Computed values

| Formula | Space group | System | Method | Remark | Result |
|---|---|---|---|---|---|
| an interstitial O2 molecule in amorphous In-Ga-Zn oxide (In:Ga:Zn = 1:4:1) | - | mean over sites beside voids | HISS | a learned potential made the glass; not checked against measurements, and a related check on crystals missed | correlation energy U including structural relaxation 0.23 eV |
| baddeleyite (ZrO2) | - | defect pair of hydrogen in an interstitial position and a substitutional yttrium impurity at the zirconium site, charge +1, spin 1/2, about C1 symmetry, nucleus: Y with 7 O at 2.16 to 2.47 Å, part of the defect, 2.47 Å from the atom with the most spin | DD-PBE0 on HSE06 geometries | a lower, rearranged state exists; the isotropic part lacks core polarization | ⁸⁹Y isotropic hyperfine coupling constant -0.46 MHz; ⁸⁹Y dipolar hyperfine coupling constant T (A∥ = A_iso + 2T) -1.97 MHz |
| Al2O3/GaN(0001) stack | - | N atom (bonded to 3 Ga at 1.84 to 1.85 Å; 2.1 Å from the defect's centre; 6.2 Å into the GaN from the interface at the N face (000-1) of GaN) at a Ga vacancy (charge -3; 6.1 Å into the GaN from the interface at the Ga face (0001) of GaN) in a stack | HSE06 ΔSCF | atoms' shifts narrowly missed their lab check; one small model of the interface; the glass has partly ordered | N 1s binding energy shift with respect to the same atom without the defect -2.59 eV |
| elementary step SiH3CH3* → SiH2CH3* + H* on the Co/Si-terminated CoSi(100) surface precovered by 3.2 Me-amd nm⁻² | - | 1.56 nm² cell, Me-amd: N,N'-dimethylacetamidinate | harmonic transition-state theory on RPBE//rev-vdW-DF2 | the layer rearranges into a lower form than its reference; the layer has a lower arrangement that the search missed | log10 of the reverse rate coefficient in s⁻¹ per surface site at 300 °C, for unit coverages of the reacting species 5.5 |
| bare WC(0001), ending in W | - | ordered monolayer of the thiol C12H26S (R-SH → RS* + ½ H2, R = dodecyl), 5.47 molecules/nm², 2 per cell | rev-vdW-DF2 | not checked against measurements | reaction energy per molecule relative to the uncoated surface and gas-phase molecules (negative = favorable) -3.12 eV; energy change per unit area on reaction of the gas with the uncoated surface (negative if energy is released) -17.1 eV/nm²; bare-substrate work function 5.11 eV |
| 4H-SiC | P63mc, #186 | defect pair of a substitutional fluorine impurity at the carbon site and a substitutional boron impurity at the silicon site, 4H polytype, charge +1, spin 1/2, on the hexagonal site of Si and the quasi-cubic site of C, about C1 symmetry, nucleus: Si with 4 C at 1.89 to 1.92 Å, 3.11 Å from the atom with the most spin | DD-PBE0 on HSE06 geometries | this charge is never the stable one | spin-up minus spin-down electron count in the atom's Voronoi cell 0.018 electrons |
| indium zinc oxide (amorphous, 1 In per 5 Zn) | - | O atom (bonded to 1 In and 3 Zn; 2.79 Å from the defect) at interstitial H (charge -1; as H on metal; nearest metals Zn at 1.7 Å, Zn at 1.8 Å, Zn at 2.2 Å, Zn at 2.7 Å and Zn at 2.7 Å) | r²SCAN | not checked against measurements; a learned potential made the glass; usually not the lowest form at this charge; without the cell's charged background, about 0.2 eV higher per unit of positive charge; with the core hole its sign may differ | O 1s BE shift (initial state only) vs. mean O BE of the defect-free film 0.64 eV; O 1s BE shift (initial state only, same atom, defective minus pristine) -0.11 eV |
| amorphous Ga-Zn oxide (Ga:Zn = 1:1) | - | Zn atom (bonded to 4 O; 3.80 Å from the defect) at interstitial H (charge +1; as a hydroxyl; nearest metals Ga at 2.4 Å, Ga at 2.5 Å, Ga at 2.6 Å, Zn at 2.9 Å and Zn at 3.1 Å) | HSE06 on r2SCAN geometries | such values missed their lab check; a learned potential made the glass; includes a lasting rearrangement of the glass; the sign means little, as η is near 1 | ⁶⁷Zn quadrupole coupling constant (C_Q) -13.1 MHz |
| a shorted capacitor of polar (Pca21) Hf0.5Zr0.5O2 (001) between W(110) electrodes | - | 8 cation planes thick, ordered alloy, bcc W strained to fit the film, single domain, polarization counted from cubic fluorite, with Ge in place of all the outermost cations at its top interface, polarized toward the top interface, at the interface that the polarization points toward | r2SCAN+rVV10 | not checked against measurements; an interface reacted | N_contacts/A for O(film)–W(electrode) 16.4 per nm²; d_min(O_film–W_electrode) 2.02 angstrom; average O(film)–W(electrode) contact distance 2.13 angstrom; N_contacts/A for Ge(film)–W(electrode) 20.2 per nm²; d_min(Ge_film–W_electrode) 2.48 angstrom; average Ge(film)–W(electrode) contact distance 2.91 angstrom |
| wurtzite ZnO | P63mc | Pt on Zn's site, charge -1, spin 1/2, about Cs symmetry, nucleus: O with 3 Zn at 1.95 Å and 1 Pt at 2.29 Å, 2.29 Å from the atom with the most spin | HSE | - | p-orbital spin population in the atom's PAW sphere 0.112 electrons |
| (010)-oriented β-Ga2O3 with a hydroxylated surface (terminal OH: 5.8 × 10¹⁴ cm⁻², bridging OH: 5.8 × 10¹⁴ cm⁻²) | - | surface O atom (bonded to 2 H and Ga; donating an H bond to Br; 0.2 Å below the adsorbate-free surface's top heavy atom) beside reacted HBr (split into Br (on Ga) and H (on O)), θ = 0.73 nm⁻² | r2SCAN+rVV10 | other products may be lower | smallest bonded O–H distance 0.97 angstrom; max. O-H bond distance 0.99 angstrom; O-Ga bond distance 2.04 angstrom; H···Br distance of the donated hydrogen bond 2.32 angstrom |
| p(2×2) buckled-dimer model of the bare Si0.5Ge0.5(100) surface | - | one impact of a neutral 50 eV Ar atom, impact along the surface normal, aimed at 0.1 Å from the centre of the broadest gap between the top-lying atoms, b = 0.51 Å relative to Ge 2.9 Å below the top and b = 1.52 Å relative to Ge 4.3 Å below the top, slab at 0 K, depths from the host's highest atom, sign negative above it | r2SCAN molecular dynamics | one trajectory, not a mean | lattice kinetic energy of the slab at time 0.8 fs 0.00 eV; lattice kinetic energy of the slab at time 5 fs 0.00 eV; lattice kinetic energy of the slab at time 9.2 fs 0.00 eV; lattice kinetic energy of the slab at time 13.4 fs 0.00 eV; lattice kinetic energy of the slab at time 17.7 fs 0.04 eV; lattice kinetic energy of the slab at time 22.2 fs 0.32 eV |
| reaction RuHF4* + H* → RuF4* + H2* on the Ru(0001) surface | - | - | harmonic transition-state theory on RPBE//rev-vdW-DF2 | the saddle has no imaginary mode on a rigid slab | log10(k_f/s⁻¹) at 200 °C, per site at unit coverages 3.5; log10(k_f/s⁻¹) at 300 °C, per site at unit coverages 5.4; log10(k_f/s⁻¹) at 400 °C, per site at unit coverages 6.7; log10 of the reverse rate coefficient in s⁻¹ per surface site at 300 °C, for unit coverages of the reacting species 8.2 |
| Si(100)-(2×1), with one OH and one H on each dimer, and every OH on the same side of the row | - | band of the symmetric Si-O stretch of O bonded to two Si (mixed with the symmetric Si-C stretch of CH3 bonded to Si; one mode per cell) at the reacting site after the step O-H* + SiMe3(NMe2) → O-SiMe3* + HNMe2, 1.2 nm² cell | rev-vdW-DF2 | the product may have lower forms | harmonic frequency 535 cm-1 |
| reaction of SiHCl(OH)2 with H2O to form SiH(OH)3 and HCl in the gas phase | - | - | r2SCAN-D4//ωB97X-D3(BJ) | the same calculation in ωB97M-V missed its lab check on activation energies | activation enthalpy at 298 K relative to the separated reactants on the singlet surface 51.3 kJ/mol |
| indium gallium oxide (amorphous, 1 In per 5 Ga) | - | O atom (bonded to 3 Ga; 3.75 Å from the defect) at an O vacancy (charge +2; the missing O was bonded to 3 Ga; nearest metals Ga at 2.1 Å, Ga at 2.3 Å, Ga at 2.7 Å, Ga at 2.7 Å and Ga at 3.8 Å) | r²SCAN | not checked against measurements; a learned potential made the glass; without the cell's charged background, about 0.2 eV higher per unit of positive charge; with the core hole its sign may differ | O 1s BE shift (initial state only) vs. mean O BE of the defect-free film -0.20 eV; O 1s BE shift (initial state only, same atom, defective minus pristine) -0.14 eV |
| the reaction SiHCl3* → SiCl3* + H* on Ni/Si-terminated NiSi(111) precovered with 1.9 (Cp) per nm² | - | 1.54 nm² cell | harmonic transition-state theory on rev-vdW-DF2 | this method missed its lab check on clean surfaces' barriers; the saddle is mainly another motion than the bond's breaking; may be too fast, as any rise to the separated fragments isn't counted | log10 k_f(200 °C) in s⁻¹ 9.3; log10 k_f(300 °C) in s⁻¹ 9.8; log10 k_f(400 °C) in s⁻¹ 10.1; log10 of the reactive sticking coefficient at 300 °C, neglecting site blocking by the layer -2.1 |
| indium zinc oxide (amorphous, 1 In per 2 Zn) | - | O atom (bonded to 1 In and 3 Zn; 2.77 Å from the defect) at an O vacancy holding two H (charge 0; as two H on metals; the missing O was bonded to 2 In and 2 Zn; nearest metals In at 2.1 Å, Zn at 2.2 Å, Zn at 2.4 Å, In at 2.8 Å and Zn at 3.0 Å) | r²SCAN | such values missed their lab check; a learned potential made the glass; includes a lasting rearrangement of the glass | C_Q (e²qQ/h) of ¹⁷O -1.17 MHz; asymmetry parameter η of the electric field gradient tensor 0.62 |
| uncovered (111) face of iridium | - | band of the antisymmetric C-H stretch of CH3 bonded to Si (6 modes per cell) at the reacting site before the step SiMe3* → SiMe2* + Me* (earlier: SiMe3(NMe2) dissociates at its bond to NMe2), simulation cell of 1.0 nm² | r2SCAN+rVV10 | such values missed their lab check in r2SCAN+rVV10 | harmonic band position averaged over modes with intensities as weights 3070 cm-1; anharmonic vibrational frequency in the Morse approximation 2940 cm-1; vibrational wavenumber in the harmonic approximation with hydrogen exchanged for deuterium 2269 cm-1 |
| non-crystalline InGaZnO4 formed by cooling at 3 kelvin per picosecond | - | Zn atom (bonded to 4 O; 2.81 Å from the defect) at an O vacancy (charge +2; the missing O was bonded to 1 Ga and 2 Zn; nearest metals Zn at 2.2 Å, Ga at 2.7 Å, Zn at 2.8 Å, Zn at 3.0 Å and Ga at 3.5 Å) | HSE06 on r2SCAN geometries | such values missed their lab check; a learned potential made the glass; includes a lasting rearrangement of the glass | ⁶⁷Zn quadrupole coupling constant (C_Q) -12.5 MHz |
| a-In–Ga–Zn–O with cation ratio In:Ga:Zn = 2:1:2 | - | Zn atom (bonded to 4 O at 1.95 to 2.07 Å), pristine, quenched model 6 | HSE06 on r2SCAN geometries | such values missed their lab check; a learned potential made the glass | ⁶⁷Zn quadrupole coupling constant (C_Q) 13.8 MHz |
| interstitial Mg in amorphous MoN | - | relaxation started from the biggest holes in the network, averaged over sites | r²SCAN | a learned potential made the glass | QTAIM charge of Mg at the saddle point of the hop with the smallest migration barrier 1.69 e; atomic volume of Mg from Bader analysis, saddle point of the easiest hop 4.7 Å³; magnetic moment of Mg at the saddle point of the lowest-barrier hop 0 μB; nearest-neighbor distance of Mg at the saddle point of the lowest-barrier hop 1.97 angstrom |
| AlN(10-10), with one NH2 on each top Al and one H on each top N | - | surface N atom (bonded to 2 H and Al, and to Zn of the adsorbate; donating an H bond to N; level with the adsorbate-free surface's top heavy atom) beside the adsorbed product of the step N-H* + ZnEt2 → N-ZnEt* + C2H6, coverage 1.08 per nm² | r2SCAN+rVV10 | the product may have lower forms | smallest bonded N–H distance 1.01 angstrom; max. N-H bond distance 1.03 angstrom; N-Al bond distance 1.86 angstrom; N(surface)-Zn(adsorbate) bond distance 2.07 angstrom; H···N distance of the donated hydrogen bond 2.00 angstrom |
| reaction Al(CH3)(Cp)* → Al(Cp)* + CH3* on Al/Ir-terminated IrAl(110) | - | - | harmonic transition-state theory on r2SCAN+rVV10//rev-vdW-DF2 | the same calculation in rev-vdW-DF2 missed its lab check on barriers; an adsorbate's ring lies on the surface, and has nearly left its metal | log10 k_f(200 °C) in s⁻¹ -5.4; log10 k_f(300 °C) in s⁻¹ -2.3; log10 k_f(400 °C) in s⁻¹ 0.0 |